crystal	symmetry	case	method	remark	result	expt.
tetragonal WRu5Al4	P4/mmm, No. 123	-	PBEsol	-	lowest optical-branch frequency at the BZ center (negative for an imaginary mode) 73.71 cm⁻¹	-
rhombohedral Zr4MoN5	R-3m, No. 166	-	r2SCAN	-	density of states N(E) averaged over approximately EF ± 0.2 eV 0.451 states/eV per atom	-
rhombohedral SrMg2Sb2O8	R-3, No. 148	+2.25% biaxial strain parallel to (0001)	PET-MAD-S 1.6 (machine-learned potential)	-	strain energy Es 8.124 meV atom⁻¹; mean in-plane normal stress in the tension-positive convention 4.183 GPa	-
trigonal Ca2Ni3CuSiGe	P3m1, No. 156	-	MACE-MPA-0 (machine-learned potential)	-	arithmetic mean of the Voigt and Reuss shear moduli 38.97 GPa; Hill-averaged Young's modulus 99.53 GPa; elastic stiffness constant C11 186.8 GPa; elastic stiffness constant C12 71.73 GPa; elastic stiffness constant C13 26.77 GPa; elastic stiffness constant C33 97.54 GPa	-
tetragonal CsCu2P	I41/amd, No. 141	-	HSE06	doubtful: it includes the strain energy of another functional's geometry	E_f -0.27 eV/atom	-
monoclinic C5H5Cl3Ti	P21/m, No. 11	under 2 GPa pressure	r2SCAN	doubtful	effective mass of electrons 3.51 m₀	-
N	Cmcm	at 3 GPa	HSE06+D3(BJ)	-	average volume per atom 15.4 Å^3/atom	-
monoclinic LiYBr4	P2/m, No. 10	-	PET-OMAD-S+D3(BJ) (machine-learned potential)	without LO-TO splitting	highest-frequency Γ mode without LO–TO splitting 286 cm⁻¹	-
NaCl-type cerium(III) nitride	-	-	r2SCAN	doubtful	density of states N(E) averaged over approximately EF ± 0.2 eV 1.178 states/eV per atom	-
trigonal WCrSi4C6	P3m1, No. 156	+2.4% biaxial strain parallel to (0001)	HSE06	-	computed band gap 0.00 eV	-
Sr4In3Al	Pmm2	-	SCAN	-	computed band gap 0.00 eV	-
anatase TiO2	I41/amd	-	r2SCAN	-	computed band gap 2.53 eV	band gap 3.2 eV (anatase, bulk value)
orthorhombic LaFeAl4	Pmma, No. 51	-	PET-OMat-S (machine-learned potential)	-	E_f -0.44 eV/atom	-
rhombohedral NiAgCu5	R3m, No. 160	-	EAM (force field)	-	arithmetic mean of the Voigt and Reuss shear moduli 30.43 GPa; Hill-averaged Young's modulus 84.25 GPa; elastic stiffness constant C11 163.7 GPa; elastic stiffness constant C12 94.80 GPa; elastic stiffness constant C13 87.94 GPa; elastic stiffness constant C33 234.5 GPa	-
hexagonal Y3Co2Sn4	P-6, No. 174	-	HSE06	-	E_f -0.48 eV/atom	-
Zn3WN4	I-42m	-	RPA@r2SCAN	doubtful: it includes the strain energy of another functional's geometry	E_f -0.30 eV/atom	-